Simulation summary

DFT-HSE06 gives Mn2Zr3S8 (C2/m) a Zr–neighbour distance averaged over the 6 closest atoms of 2.558 Å.

r2SCAN+D3(BJ) gives Zr2SnTiTe8 (C2/m) a Zr–neighbour distance averaged over the 6 closest atoms of 2.899 Å and a Sn–neighbour distance averaged over the 6 closest atoms of 2.957 Å.

DFT-r2SCAN gives ZrTi5O8 (Cmmm) a Zr–neighbour distance averaged over the 6 closest atoms of 2.161 Å.

DFT-PBEsol gives Hf2ZrTiO8 (Imm2) a Zr–neighbour distance averaged over the 6 closest atoms of 2.088 Å.

DFT-r2SCAN predicts that Zr2TiO4 (Fmmm) has a Zr–neighbour distance averaged over the 6 closest atoms of 2.175 Å.